Calculated properties

Within DFT-HSE06, interstitial vanadium diffusion in hafnium oxide [Pca21] (path: the lowest for long-range travel along one line, charge +2) (remark: depends on the cell's size; the supercell may bias an open shell's anisotropy; not checked against measurements) is found to have a slope of the migration barrier with tensile biaxial strain in the (001) plane of 49 meV/% and a slope of the migration barrier with tensile strain under uniaxial stress along [100] of 35 meV/%.

Within DFT-r2SCAN, Ni migration by the interstitial mechanism in wurtzite GaN [P63mc] (path: the lowest for long-range travel within one plane, charge +2) (remark: a rival form or path lies close; the supercell may bias an open shell's anisotropy; not checked against measurements) is found to have a slope of the migration barrier with tensile biaxial strain in the (001) plane of -65 meV/%, a slope of the migration barrier with tensile strain under uniaxial stress along [100] (minimum over orientations) of -37 meV/% and a slope of the migration barrier with tensile strain under uniaxial stress along [100] (maximum over orientations) of 8 meV/%.